- non-crystalline In–Ga–Zn oxide with [In]:[Ga]:[Zn] = 1:2:1, O atom (neighbours Ga at 1.93 Å (which has 4 O), Ga at 1.93 Å (4 O), Zn at 1.99 Å (4 O), Zn at 2.20 Å (4 O); 2.36 Å from the defect) at an O vacancy (charge +2; the missing O was bonded to 1 In, 2 Ga and 1 Zn; nearest metals In at 2.2 Å, Ga at 2.3 Å, Ga at 2.3 Å, Zn at 2.4 Å and Ga at 3.2 Å): DFT (r2SCAN) (remark: not checked against measurements; a learned potential made the glass; includes a lasting rearrangement of the glass; without the cell's charged background, about 0.2 eV higher per unit of positive charge; with the core hole its sign may differ) initial-state O 1s binding-energy shift (relative to its element's mean in the defect-free film) 1.50 eV, initial-state O 1s binding-energy shift (relative to the same atom without the defect) 0.73 eV
- 3C-silicon carbide, Cu-for-C substitution, charge +2, 1 unpaired electron: DFT (PBEsol) (remark: rough, as its electronic state depends on the k-points; sensitive to a small gap between the defect's levels) stretching force constant between Cu and Si (the 3 nearest Si) 9.0 eV/Å², stretching force constant between Cu and Si (the 4th nearest Si) 8.5 eV/Å²
- B_W substitutional defect in amorphous W39Si23N38, mean over sites: PBEsol on r²SCAN geometries (remark: not checked against measurements; a learned potential made the glass; sites were chosen for an easy hop of the host's atom) barrier to hop into a neighbouring W vacancy 1.10 eV
- Ru(0001)-(1×1)-H with H in all fcc hollows, surface Ru atom (bonded to 3 H and 9 Ru, and to Si of the adsorbate; 0.1 Å above the adsorbate-free surface's top heavy atom) beside intact adsorbed SiH3(NEt2), coverage 0.99 per nm²: r²SCAN ΔSCF on r²SCAN+rVV10 geometries (remark: its lab check passed, but had no case like this) core-level Ru 3d5/2 binding energy (from the Fermi level, calibrated to one measured line) 279.73 eV, core-level Ru 3d5/2 binding-energy shift (relative to the substrate's own line) -0.26 eV, initial-state part of the Ru 3d5/2 shift (relative to the substrate's own line) -0.16 eV, final-state (screening) part of the Ru 3d5/2 shift (relative to the substrate's own line) -0.10 eV
- near-interface oxygen vacancy in a-ZrO2/a-SiO2, 0.6 Å into the amorphous ZrO2 from interface 2, at a site bonded to 1 Si + 2 Zr: DFT (r2SCAN) (remark: one site in one model; shallow levels aren't counted; the defect moves or rebonds away from this site; includes a wider rearrangement of the stack; a lower structure may be missing) stable charge with the Fermi level at the VBM of amorphous ZrO2 2 e, stable charge with the Fermi level at the CBM of amorphous ZrO2 -1 e
- F⁻-induced Ga–N bond scission in the GaN model cluster GaCl2(H2O)-NHGa(OH)2(H2O) in water, 3 further explicit waters, etchant at 1 mol/L, a path on which the metal first binds the new group: LC-ωPBE-D3(BJ)/SMD//B3LYP-D4 (remark: this method missed its lab check; the metal has fewer neighbors than in many solids, so may react far more easily than its film; the metal may hold too few waters; ωB97M-V's barriers on metals are below measured ones; forms with a further bridge, which can be much lower, were left out) Gibbs energy barrier at 25 °C (largest rise from the reactants or any minimum reached first) 60.9 kJ/mol, log10 of the Eyring rate per bond in s⁻¹ (25 °C, 1 mol/L of etchant) 2.1
- non-crystalline In-Zn oxide of metal composition In:Zn = 1:3, Zn atom (bonded to 4 O at 1.94 to 2.04 Å), defect-free, quenched sample 5: HSE06 on r²SCAN geometries (remark: such values missed their lab check; a learned potential made the glass; the sign means little, as η is near 1) quadrupole coupling C_Q of ⁶⁷Zn -13.4 MHz
- aqueous-phase ligand exchange [Ni(H2PO4)2(H2O)4] + H2PO4⁻ ⇌ [Ni(H2PO4)3(H2O)3]⁻ + H2O, ligand, in any protonation state: phosphate: ωB97M-V/SMD//B3LYP-D4 with 12 explicit outer waters (remark: this method missed its lab check; the method's mean absolute error on like measurements is 2.5 log units) log10 of the binding constant at 25 °C 1.4, standard Gibbs energy of reaction at 25 °C -8.1 kJ/mol
- reaction SiH4* + Cl* → SiH3* + HCl* on Si-terminated PtSi(011) (axes b < a < c) precovered with 6.3 Cl per nm², 1.58 nm² cell: harmonic transition-state theory on rev-vdW-DF2 (remark: this method missed its lab check on clean surfaces' barriers; the surface itself rearranges; only an estimate, as no saddle converged) log10 of the backward rate constant in s⁻¹ (300 °C, per site at unit coverages) 4.8
- monoclinic HfO2 (P21/c), Li on Hf's site, charge -1, C1 symmetry, local vibrational mode: the only one, mainly a stretch of O-O: PBEsol at r²SCAN's lattice (remark: its lab check passed, but had no case like this; may lie within the host's longitudinal optical band) harmonic wavenumber 867 cm-1
- O-site N dopant in amorphous InGaZnO (In/Ga/Zn = 1/1/4), at an O site originally bonded to Ga at 1.83 Å, Zn at 1.98 Å, In at 2.05 Å: DFT (r2SCAN) (remark: a learned potential made the glass; not checked against measurements, and a related check on crystals missed; a single hole may be bound too weakly; one site in one model; includes a lasting rearrangement of the glass) effective correlation energy U -0.05 eV
- bare Al(111) surface, ordered monolayer of the thiol C10H5F17S (R-SH → RS* + ½ H2, R = 1H,1H,2H,2H-perfluorodecyl), 2.42 molecules per nm², 1 per cell: rev-vdW-DF2 (remark: this kind of calculation missed its lab check; such changes were mostly too negative; a thicker slab binds a little more weakly) change in work function on coating 0.13 eV
- N dangling bond (backed by two Si) near the interface of Si3N4 on the polar faces of Al0.25Ga0.75N, 5.4 Å into the amorphous Si3N4 from interface 1, the metal face, (0001), of Al0.25Ga0.75N against Si3N4: DFT (r2SCAN) (remark: one site in one model; shallow levels aren't counted) stable charge with the Fermi level at the VBM of Al0.25Ga0.75N 1 e, stable charge with the Fermi level at the CBM of Al0.25Ga0.75N -1 e
- aluminum nitride, native Al interstitial, charge -1, C1 symmetry, atom: the defect's Al, with 2 N and 5 Al as neighbours: DFT (r2SCAN) (remark: the structure may be metastable in r2SCAN; the structure changed as it relaxed) single-atom (Einstein) wavenumber (stiffest axis, with all other atoms held) 588 cm-1, single-atom (Einstein) wavenumber (middle axis, with all other atoms held) 326 cm-1, single-atom (Einstein) wavenumber (softest axis, with all other atoms held) 293 cm-1
- quartz (silica) (P3221), complex formed by a S-for-O substitution and a C-for-O substitution, charge +1, spin 1/2, about C1 symmetry, nucleus: Si with 3 O at 1.60 to 1.64 Å and 1 C at 1.86 Å, 1.86 Å from the atom with the most spin: hybrid DFT (HSE06) (remark: the isotropic part lacks core polarization) isotropic ²⁹Si hyperfine coupling a 33.0 MHz, axial ²⁹Si hyperfine coupling b (A∥ = a + 2b) -2.28 MHz
- GaN(0001) with OH and H2O coadsorbed in a 3:1 ratio and occupying all top-layer Ga sites, band of the Ga-O stretch of OH2 bonded to Ga (mixed with the torsion of OH bonded to Ga; 4 modes per cell), 1.0 nm² cell: DFT (PBEsol) (remark: not checked against measurements; the slab has an unscreened polarization field; another conformer than in r2SCAN+rVV10; rough, from few k-points) infrared intensity (per cell, summed over both in-plane directions) 200 km/mol
- O vacancy with added H near the interface of monoclinic HfO2(001) on amorphous SiO2, 0.5 Å into the monoclinic HfO2 from interface 2: hybrid DFT (HSE06) (remark: one site in one model; shallow levels aren't counted; the passivant doesn't stay bonded at the defect; includes a wider rearrangement of the stack; its depth differs with its charge) stable charge with the Fermi level at the VBM of monoclinic HfO2 3 e, stable charge with the Fermi level at the CBM of monoclinic HfO2 -1 e
- CH2OH adsorbed on the (211) face of iridium after preadsorption of 1.6 C5H4CH3 groups per nm², 1.82 nm² cell: rev-vdW-DF2 (remark: this method missed its lab check on clean surfaces; an adsorbed state may be short-lived; the clean surface's cell may differ in width) change in adsorption energy from the clean surface (positive if weaker) 0.24 eV
- cubic copper (Fm-3m), pair of substitutional vanadium (replacing copper) and interstitial nitrogen atoms, 108-site supercell, 1.76 Å apart, sharing 4 host neighbours, N beside 5 Cu: DFT (r2SCAN) change in the relaxation volume on pairing -1.1 Å³, largest displacement of a host atom 0.16 Å, Bader charge of V 1.20 e, shortest V-Cu distance 2.53 Å, displacement of V off the lattice site 0.08 Å, Bader charge of N -1.27 e
- (100) HfF4 surface, ligand transfer F* + Zn(CH3)2 → CH3* + ZnF(CH3), which hands CH3 to a top Hf atom (originally bonded to 6 F), 1.52 nm² cell: r²SCAN+rVV10 (remark: the saddle covers only part of the step; the saddle may be that of another motion) Bader charge of the reacting Hf atom at the transition state 2.86 e, Bader charge of the reacting F atom at the transition state -0.73 e, Bader charge of the reacting Zn atom at the transition state 0.97 e, Bader charge of the reacting C atom at the transition state -0.58 e
- clean Mo(110) surface, surface Mo atom (bonded to 10 Mo, and to Ge of the adsorbate; level with the adsorbate-free surface's top heavy atom) beside reacted GeCl4 (split into Ge (on Mo) and 4 × Cl (on Mo)), coverage 0.89 per nm²: PBEsol ΔSCF on r²SCAN+rVV10 geometries (remark: its lab check passed, but had no case like this; other products may be lower) core-level Mo 3d5/2 binding energy (from the Fermi level, calibrated to one measured line) 227.62 eV, core-level Mo 3d5/2 binding-energy shift (relative to the substrate's own line) -0.28 eV
- cubic ordered Mg0.125Zn0.875Se (F-43m), Ca-for-Zn substitution, an ordered alloy, on the 4b site with 4 Se neighbours at a mean 2.47 Å: DD-RSH-CAM (remark: a charge may not be stable) transition level above valence band (+2/0) 0.09 eV, transition level below conduction band (+2/0) 3.11 eV
- zinc-blende Si0.5Ge0.5, Au-for-Si substitution, an ordered alloy, net spin 1 μB at charge 0 and 0 μB at charge -1: HISS (remark: the spin is unsure; a lower electronic state was found; such values missed their lab check) relaxation energy (charge 0, from the geometry of charge -1) 0.14 eV, Huang Rhys factor (charge 0, from the geometry of charge -1) 10, effective phonon energy (charge 0, along the 0/-1 configuration coordinate) 14 meV, relaxation energy (charge -1, from the geometry of charge 0) 0.13 eV, Huang Rhys factor (charge -1, from the geometry of charge 0) 9.9, effective phonon energy (charge -1, along the 0/-1 configuration coordinate) 13 meV
- vacancy on the Si site near the interface of the HfO2/SiO2 layers on Si(110), 2.7 Å into the Si from interface 4, the lower (110) face of Si against SiO2, at a site bonded to 4 Si: hybrid DFT (HSE06) (remark: one site in one model) net spin moment (charge state -1) 1 μB, shortest distance across the vacancy, Si-Si (charge state -1) 2.58 Å, largest Hirshfeld spin of one atom, on Si (charge state -1) 0.41 μB
- bare Co(0001) surface, ordered monolayer of the carboxylic acid C7H5F9O2 (R-COOH → RCOO* + ½ H2, R = 1H,1H,2H,2H-perfluorohexyl), 2.72 molecules per nm², 1 per cell: r²SCAN+rVV10 on rev-vdW-DF2 geometries (remark: this kind of calculation missed its lab check; such changes were mostly too negative) change in work function on coating -0.70 eV
- non-crystalline In-Zn oxide of metal composition In:Zn = 1:2, In atom (bonded to 5 O and 1 H; to 5 O without the defect; 2.24 Å from the defect) at interstitial H (charge -1; as H on metal; nearest metals In at 1.9 Å, Zn at 2.0 Å, In at 2.2 Å, In at 3.2 Å and In at 3.2 Å): DFT (r2SCAN) (remark: not checked against measurements; a learned potential made the glass; usually not the lowest form at this charge; without the cell's charged background, about 0.2 eV higher per unit of positive charge; with the core hole its sign may differ) initial-state In 1s binding-energy shift (relative to its element's mean in the defect-free film) -0.32 eV, initial-state In 1s binding-energy shift (relative to the same atom without the defect) -0.09 eV
- amorphous In-Zn oxide (In:Zn = 5:1), H atom (neighbours Zn at 1.76 Å (which has 4 O), In at 2.01 Å (4 O); nearest O at 2.63 and 2.80 Å) at interstitial H (charge -1; as H on metal; nearest metals Zn at 1.8 Å, In at 2.0 Å, In at 3.3 Å, In at 3.3 Å and In at 3.4 Å): LAK on r²SCAN geometries (remark: such values missed their lab check, which had only other elements; a learned potential made the glass; usually not the lowest form at this charge) quadrupole coupling C_Q of ²H 0.049 MHz, field-gradient asymmetry η 0.30
- hexagonal Al3Y (P63/mmc), random distribution of aluminum vacancies, 6.2 per 100 lattice sites, or 8% of the Al sites: DFT (PBEsol) density of states at the Fermi level 0.43 states/(eV atom)
- amorphous In-Ga oxide (In:Ga = 1:1), O atom (bonded to 2 In and 1 Ga; 2.14 Å from the defect) at two interstitial H from a split H2 (charge 0; as one H on metal and a hydroxyl; the metals nearest to either H are In at 1.8 Å, Ga at 2.3 Å, In at 2.7 Å, In at 2.7 Å and In at 2.8 Å): DFT (r2SCAN) (remark: such values missed their lab check; a learned potential made the glass) quadrupole coupling C_Q of ¹⁷O 4.02 MHz, field-gradient asymmetry η 0.48
- Sn adatom on W(110): transition-state theory on r²SCAN+rVV10 (remark: this method missed its lab check on barriers) rate per path of hopping in the easiest direction (25 °C) 14000 s⁻¹, rate per path of hopping in the easiest direction (100 °C) 610000 s⁻¹, rate per path of hopping in the easiest direction (250 °C) 4.6e+07 s⁻¹, rate per path of hopping in the easiest direction (400 °C) 5e+08 s⁻¹
- amorphous InGaZnO4 with a low mass density of 4.75 g cm⁻³, In atom (neighbours O at 2.12, 2.16, 2.18 and 2.31 Å; nearest metal Ga at 3.01 Å; 2.99 Å from the defect) with the most spin in its sphere at an O vacancy holding one H (charge 0; as H on metal; the missing O was bonded to 3 In; nearest metals In at 2.3 Å, In at 2.3 Å, In at 3.0 Å, Zn at 3.2 Å and Ga at 3.2 Å): LAK on r²SCAN geometries (remark: not checked against measurements; a learned potential made the glass; the isotropic part lacks core polarization; this form is never the stable one in HSE06) isotropic ¹¹⁵In hyperfine coupling 5793 MHz, principal ¹¹⁵In hyperfine value (smallest in size) 5701 MHz, principal ¹¹⁵In hyperfine value (middle in size) 5720 MHz, principal ¹¹⁵In hyperfine value (largest in size) 5958 MHz
- gaseous ScCl2(NMe2), name: dichloro(dimethylamido)scandium: B2GP-PLYP-D3(BJ)//ωB97X-D3(BJ) (remark: not checked against measurements) vertical ionization energy 8.91 eV, adiabatic ionization energy 8.28 eV, vertical electron affinity 0.79 eV, adiabatic electron affinity 1.01 eV, anion vertical detachment energy 1.19 eV